Calculated properties

PBEsol run on rhombohedral Al4 As7 B3 [R3m, no. 160] finished: calculated band-gap energy = 0.44 eV
r2SCAN run on monoclinic Ag6 O7 Si2 [P2/c, no. 13], [010] axis strained uniaxially by +1.5% finished: calculated band-gap energy = 0.55 eV